Formula  Space group  Case  Theory  Remark  Result
Y<sub>2</sub>PdAu<sub>3</sub>Al<sub>4</sub>  P-4m2  -  DFT (LDA)  -  average DOS within approximately ±0.4 eV of the Fermi level 0.491 states/eV per atom
ZrNbV<sub>4</sub>  F-43m  -  HSE12  -  average DOS within approximately ±0.4 eV of the Fermi level 1.092 states/eV per atom
BaNi<sub>3</sub>Zn<sub>2</sub>  P6/mmm  neutral barium vacancy, supercell of 36 atoms  r2SCAN+rVV10  -  average DOS within approximately ±0.4 eV of the Fermi level 0.536 states/eV per atom
Mg<sub>2</sub>RhNiSb<sub>2</sub>  C2/c  substitutional silicon impurity at the antimony site, on 1 of 8 sublattice sites  optB86b-vdW  -  average DOS within approximately ±0.4 eV of the Fermi level 0.561 states/eV per atom
Y8Bi3SbTe4  R-3m  -  DFT-PBEsol  -  average DOS within approximately ±0.4 eV of the Fermi level 0.410 states/eV per atom
WCrMn<sub>4</sub>  F-43m  neutral tungsten on the manganese site, supercell of 24 atoms  TM  doubtful  average DOS within approximately ±0.4 eV of the Fermi level 1.202 states/eV per atom; spin polarisation near the Fermi level -3.53 %; total magnetization of the cell 1.929 μB; largest local magnetic moment (spin contribution) 1.756 μB
SrZn<sub>2</sub>  P6/mmm  -  HSE12  -  average DOS within approximately ±0.4 eV of the Fermi level 0.576 states/eV per atom
Ba<sub>3</sub>SrRh<sub>4</sub>Co<sub>4</sub>Sn<sub>8</sub>  I4mm  -  DFT-PBEsol  -  average DOS within approximately ±0.4 eV of the Fermi level 0.833 states/eV per atom; highest phonon frequency at q = 0 for the cell used in the calculation 219.6 cm⁻¹; ΔH<sub>mix</sub> relative to BaRhCoSn<sub>2</sub> (P4/nmm) and SrRhCoSn<sub>2</sub> (P4/nmm) 1.010 meV atom⁻¹
δ-WN  P-6m2  La substituting for W, 25% La  DFT-r2SCAN  -  average DOS within approximately ±0.4 eV of the Fermi level 0.317 states/eV per atom
Au<sub>4</sub>GeSb<sub>3</sub>  Pm-3m  -  vdW-DF-C09  -  average DOS within approximately ±0.4 eV of the Fermi level 0.454 states/eV per atom
A15 Nb<sub>3</sub>Te  -  substitutional lithium impurity at the niobium site, on 1 of 24 sublattice sites  rev-vdW-DF2  -  average DOS within approximately ±0.4 eV of the Fermi level 0.568 states/eV per atom
Y<sub>3</sub>IrCu<sub>2</sub>Al<sub>3</sub>  P-62m  -  DFT-PBEsol  -  average DOS within approximately ±0.4 eV of the Fermi level 0.834 states/eV per atom
alpha-NbPd<sub>3</sub>  -  substitutional calcium impurity at the niobium site, on 1 of 9 sublattice sites  r2SCAN+SOC  -  average DOS within approximately ±0.4 eV of the Fermi level 0.453 states/eV per atom
Ti<sub>3</sub>GaC  Cmcm  -  TM  -  average DOS within approximately ±0.4 eV of the Fermi level 0.654 states/eV per atom
Sc<sub>3</sub>CoAu<sub>2</sub>  P4/mmm  -  DFT-PBEsol  -  average DOS within approximately ±0.4 eV of the Fermi level 0.759 states/eV per atom; spin polarisation near the Fermi level 2.34 %; polycrystalline shear modulus in the Voigt-Reuss-Hill approximation 41.28 GPa; polycrystalline Young's modulus (Hill) 110.9 GPa; C11 161.9 GPa; C12 85.94 GPa
Ir<sub>3</sub>Zn<sub>2</sub>  R-3m  substitutional mercury impurity at the zinc site, on 1 of 14 sublattice sites  DFT-HSE06  -  average DOS within approximately ±0.4 eV of the Fermi level 0.408 states/eV per atom